C13H19N3O5 (space group No. 4) was studied in r²SCAN+rVV10, where its distance to the next valence band equals 0.11 eV.
O6 Rb1 Sc1 Ti2 (space group No. 15) was studied in r2SCAN meta-GGA, where its distance to the next valence band equals 0.00 eV.
Ag1 B1 S2 (space group No. 4) was studied in r2SCAN meta-GGA, where its distance to the next valence band equals 0.00 eV.
Within r²SCAN+rVV10, Ag1 Bi2 Cl1 Se3 (space group No. 11) is found to have a distance to the next valence band of 0.00 eV.
Ba2 Bi2 Se5 (space group No. 164) was studied in r²SCAN+rVV10, where its distance to the next valence band equals 0.93 eV.
Within r²SCAN+rVV10, Ga2 Ge1 Na2 Se6 (space group No. 43) is found to have a distance to the next valence band of 0.00 eV.
ordered Mg0.5Zn0.5F2 (space group No. 30) was studied in r2SCAN meta-GGA, where its distance to the next valence band equals 0.15 eV.
Within r²SCAN+rVV10, Br1 Cl2 Rb3 (space group No. 71) is found to have a distance to the next valence band of 0.00 eV.
Cd1 O2 Rb2 (space group No. 60) was studied in r2SCAN meta-GGA, where its distance to the next valence band equals 0.00 eV.
Within r2SCAN meta-GGA, thallium aluminum molybdate (space group No. 164) is found to have a distance to the next valence band of 0.03 eV.
Within r²SCAN+rVV10, Li2PbTiCl8 (space group P-1) is found to have a distance to the next valence band of 0.42 eV.
O8 Sr1 Tc2 (space group No. 148) was studied in r2SCAN meta-GGA, where its distance to the next valence band equals 0.00 eV.
As2 Cu1 Li1 Sr2 (space group No. 187) was studied in r2SCAN meta-GGA, where its distance to the next valence band equals 0.00 eV.
Within r2SCAN meta-GGA, Ba3LaInO6 (space group R-3c) is found to have a distance to the next valence band of 0.02 eV.
Al2 As2 Cs2 O7 (space group No. 44) was studied in r2SCAN meta-GGA, where its distance to the next valence band equals 0.41 eV.
Cl6 K1 Y1 Zn1 (space group No. 163) was studied in r²SCAN+rVV10, where its distance to the next valence band equals 0.00 eV.